DFT results

Calculations on Zr in place of one Si atom 3.2 Å below the Si-terminated Mo3Si(110) surface with rev-vdW-DF2 yield a height of Zr above the clean surface's top atoms of -3.13 Å, a displacement of Zr from the lattice site of 0.11 Å, a distance from Zr to the nearest Mo of 2.73 Å, a Bader charge of Zr of 1.04 e and a largest displacement of a host atom of 0.21 Å.
With rev-vdW-DF2, we obtain for Zr in place of one Si atom 4.9 Å below the Ni/Si-terminated NiSi(111) surface (axes b < a < c) a height of Zr above the clean surface's top atoms of -4.62 Å, a displacement of Zr from the lattice site of 0.40 Å, a distance from Zr to the nearest Ni of 2.48 Å, a distance from Zr to the nearest Si of 2.81 Å, a Bader charge of Zr of 1.48 e and a largest displacement of a host atom of 0.54 Å.